Simulation summary

When hydrogen–vacancy complex (one H in V_O) in low-density amorphous InGaZnO4 with ρ = 5.24 g/cm³ (charge +1, with H bonded to Ga at 1.57 Å, and 2.76 Å from the nearest O) is calculated with r²SCAN (remark: a learned potential made the glass; this method's wavenumbers just missed their lab check), the largest harmonic wavenumber of the hydrogen vibrations is 1865 cm^-1 and the q_Bader(H) is -0.40 e.